| Crystal | Space group | System | Method | Result |
|---|---|---|---|---|
| rhombohedral tantalum tungsten molybdenum phosphide TaWMoP3 | R3, No. 146 | V_W[0] defect, 24-atom cell | SG4 | average DOS within approximately ±0.4 eV of the Fermi level 0.357 states/eV per atom |
| Ga2AsSb | P21 | (100) surface, 7.6 Å film | DFT-r2SCAN | ⟨d_NN⟩ 2.572 angstrom; vertical distance between the film's topmost and bottommost nuclei 6.903 angstrom; min. internuclear distance 2.485 angstrom |
| L11 CuPt | R-3m, No. 166 | Ge_Pt defect, 1 in 16 | DFT-PBEsol | average DOS within approximately ±0.4 eV of the Fermi level 0.519 states/eV per atom |
| tetragonal Al2TeSe4 | I4/m, No. 87 | Se_Te[0] defect, 28-atom cell | DFT-HSE06 | theoretical largest spacing between adjacent energy levels near the Fermi level 2.210 eV; theoretical energy gap between occupied and unoccupied states 2.210 eV |